compound & space group & case & theory & DOS near E_F (about ±0.2 eV) [states/eV per atom] \\
\hline
GePdTi & P-62m & [0001] axis strained uniaxially by +2.4% & optB88-vdW & 0.601 \\